formula & space group & theory & real relative permittivity (n² − k²) at 633 nm & imaginary permittivity ε″ at 633 nm \\
\hline
Au$_{8}$Ca$_{3}$Sn & R3m & DFT-r2SCAN & -9.4 & 13 \\
Pt9Si2Sb & P4/mmm & DFT-r2SCAN & 33 & 28 \\
Sc3ZrAl2 & P4/mmm & DFT-r2SCAN & -1.0 & 24 \\
RhRu$_{3}$Zr$_{4}$ & Pmmm & DFT-r2SCAN & 1.4 & 18 \\
La2Ag3Ga5 & Ibam & DFT-r2SCAN & -3.4 & 18 \\
FeGaTi$_{2}$ & P4/mmm & DFT-r2SCAN & 4.9 & 23 \\
PtRh$_{2}$ & Immm & DFT-r2SCAN & -35 & 30 \\
Y2Pd4InSn3 & P-4m2 & DFT-r2SCAN & -5.5 & 11 \\
ordered Hf$_{0.5}$Ti$_{1.5}$Rh & P4mm & DFT-r2SCAN & 3.6 & 33 \\
Ge$_{4}$Ni$_{4}$Pr$_{3}$ & Immm & DFT-r2SCAN & -2.0 & 13 \\
Au$_{3}$PtSr$_{4}$ & Pmm2 & DFT-r2SCAN & 0.13 & 9.0 \\
La$_{6}$N$_{2}$Zn & I4/mmm & r2SCAN+rVV10 & -10 & 12 \\